| compound | symmetry | case | theory | remark | result | experiment |
|---|---|---|---|---|---|---|
| Hf2Ta2Rh intermetallic | I4/mmm | - | r²SCAN | - | compression modulus 172 GPa | - |
| double perovskite Ba2MgWO6 | - | - | r²SCAN+rVV10 | - | D_calc 7.28 g/cm³; energy above the lowest-energy combination of other phases -63 meV per atom; E_coh 6.26 eV atom⁻¹ | - |
| SrPd6HgBi4 intermetallic | P-1 | - | r²SCAN | - | average volume per atom 22.0 Å^3/atom | - |
| hafnium zinc nitride Hf3ZnN | Cmcm | (011) surface plane | r²SCAN+rVV10 | - | E_surf 2.35 J m-2 | - |
| Cu6TaNbTe8 | P-4m2 | (110) surface | r²SCAN+rVV10 | - | E_surf 0.56 J m-2 | - |
| zirconium boride ZrB | Pnma | - | r²SCAN | - | D_calc 6.23 g/cm³; energy above the lowest-energy combination of other phases 60 meV per atom; E_coh 6.68 eV atom⁻¹; DOS(EF) 0.58 per eV per atom | ZrB (cubic, Fm-3m): density 6.7 g/cm³ (theoretical density) |
| ordered AgIn0.5Ga0.5TeSe | C2 | - | G0W0@r²SCAN (with r²SCAN's spin-orbit coupling added) | - | computed minimum direct gap minus fundamental gap from G0W0 with spin-orbit coupling 0.00 eV | - |
| In31RuTe16Se32 | Cm | - | r²SCAN+rVV10 | the magnetic order is undecided | magnetization M 0.01 μ_B/atom | - |
| manganese tin iodide MnSnI4 | C2/m | - | r²SCAN+U | - | D_calc 4.71 g/cm³; energy above the lowest-energy combination of other phases 14 meV per atom | - |
| pyrochlore Ca2Ir2O7 | - | - | r²SCAN+rVV10 | - | maximum on-site magnetic moment 0.19 μ_B; saturation magnetisation μ_0M_s 0.08 T; spin polarization ratio at the Fermi energy (absolute value) 52 %; E(lowest non-FM order) − E(FM) 4 meV per magnetic atom | - |
| nickel gallium tin fluoride NiGa8Sn7F40 | P1 | - | r²SCAN | - | average volume per atom 13.6 Å^3/atom | - |
| GdBrF2 | P21/m | - | HSE06 | - | computed direct band gap 5.36 eV; computed band gap in the presence of spin-orbit coupling 5.13 eV | - |